DFT results

When a Ga dangling bond (backed by two As and one O) with Ge in place of the Ga near the interface of Al2O3 on cation-terminated In0.5Ga0.5As(001) (0.3 Å into the In0.5Ga0.5As from interface 2, the lower cation-terminated (001) face of In0.5Ga0.5As against Al2O3) is calculated with HISS (remark: one site in one model; the defect moves or rebonds away from this site; the same calculation in HSE06 missed its lab check), the E_t − E_v (+2/+1), In₀.₅Ga₀.₅As is 0.21 eV and the E_t − E_v (+1/0), In₀.₅Ga₀.₅As is 0.27 eV.